Simulation summary

| Crystal | Case | Method | Remark | Ir self-interstitial formation energy [eV] |
|---|---|---|---|---|
| Ir self-diffusion along the coherent interface of Ir(111) with Ru(0001) | CSL-type match of 1:1 surface cells, in-plane rotation 0°, Ru strain 0.5% and 0.5% | DFT (PBEsol) | the same calculation in r2SCAN missed its lab check; an idealized interface; metastable, as the host can rebuild around the defect | 9.09 |